Calculated properties

Q: What does r2SCAN give for L21 GaMnNi2(111) (half a plane of Ni termination above Ga)?
A: The work function is 4.41 eV.

Q: What does r2SCAN give for Ni20P13Y6(11-20) (space group P-6) (YP termination above Ni and Ni)?
A: The work function is 3.82 eV.

Q: What does r2SCAN give for full-Heusler AlFe2Nb(100) (space group Fm-3m) (half a plane of Fe termination above NbAl)?
A: The work function is 4.03 eV.

Task: estimate the r2SCAN result for HLi4Si2(001) (space group Cmmm) (LiSi2 termination above Li3H).
Answer: work function 4.03 eV

Q: What does r2SCAN give for the (10-11) surface of LaNi3Al9 (space group R32) (ending in Al over Ni, Al and Al)?
A: The work function is 4.29 eV.

Task: estimate the r2SCAN result for Cu2MgY2(110) (space group P4/mbm) (Y termination above Cu).
Answer: work function 3.18 eV

Q: What does r2SCAN give for Fe5Pt(110) (space group Cmmm) (Fe termination above Fe and Fe)?
A: The work function is 3.91 eV.

Q: What does r2SCAN give for IrTm3(010) (space group Pnma) (Tm termination above TmIr)?
A: The work function is 2.89 eV.

Task: estimate the r2SCAN result for AlCu3(111) (space group P4/mmm) (AlCu3 termination above AlCu3).
Answer: work function 4.86 eV

Q: What does r2SCAN give for Ge2Pd(110) (space group Fm-3m) (Ge2Pd termination above Ge2Pd)?
A: The work function is 4.65 eV.

Q: What does r2SCAN give for the (100) surface of Ba5Ag2 (space group C2/c) (ending in Ba over Ag)?
A: The work function is 2.36 eV.

Q: What does r2SCAN give for the (001) surface of HfVP (space group Pnma) (ending in Hf over P)?
A: The work function is 4.04 eV.

Task: estimate the r2SCAN result for C5TaTi5(001) (space group C2/m) (Ti termination above TiC).
Answer: work function 2.76 eV

Q: What does r2SCAN give for the (101) surface of RhGe (space group Pnma) (ending in Ge over Ge and 2 Rh)?
A: The work function is 4.86 eV.

Q: What does r2SCAN give for inverse perovskite InNTb3(110) (TbInN termination above 2 Tb)?
A: The work function is 3.15 eV.

Task: estimate the r2SCAN result for InMo6S8 Chevrel phase(10-11) (S termination above MoS).
Answer: work function 5.32 eV